Simulation summary

r2SCAN+rVV10 gives Br3 Na1 Sn1 [Cmc2_1, orthorhombic] ((010)-plane biaxial strain: +1.5%, cell clamped out of plane) a wavenumber of the lowest-lying optical phonon at the Brillouin zone centre (negative if imaginary) of 26.38 1/cm.
r²SCAN gives Ga3 Sn1 [Pm-3m, cubic] a ΔE_f of 0.19 eV/atom.
r²SCAN predicts that Ba1 Ga3 In1 [I-4m2, tetragonal] has a lattice parameter a of 4.678 Å, a lattice constant c of 11.06 Å, a density of 6.330 g cm⁻³, a mean distance to the closest neighbouring atom of 2.843 Å, a shortest In nearest-neighbour distance of 2.769 Å and a maximum distance from In to its first-shell neighbors of 2.769 Å.
OFR2 predicts that Cu2 Ga1 Rh1 [P4/mmm, tetragonal] (+2% [110] uniaxial strain) has a DOS near E_F (about ±0.2 eV) of 0.239 states/eV per atom, a ⟨v_F⟩ of 6.412 10⁵ m/s, a ΔE vs. the undeformed cell of 3.913 meV per atom and a uniaxial stress (tension positive) of 4.512 GPa.
r2SCAN+rVV10 gives Cd3 S7 Zn4 [R3m, rhombohedral] a calculated E_g^dir of 1.790 eV.
HSE predicts that Ga2 Mg1 N4 Sn1 [I-42m, tetragonal] (remark: without LO-TO splitting) has a maximum zone-center phonon frequency (no LO-TO splitting) of 686 1/cm.
MACE-MPA-0 (machine-learned potential) gives Au1 Mg2 Sr1 [Cmcm, orthorhombic] a Voigt–Reuss–Hill shear modulus of 18.71 GPa, an E_Hill of 46.27 GPa, a ν_H of 0.236, a longitudinal sound velocity v_l (polycrystalline) of 3.232 km s⁻¹, a transverse wave speed c_T in a polycrystalline solid of 1.899 km s⁻¹ and an elastic Debye temperature θ_D of 209.8 K.
r²SCAN predicts that B1 Cu2 In1 Se2 Te2 [P1, triclinic] has a mean atomic volume of 23.1 Å³/atom.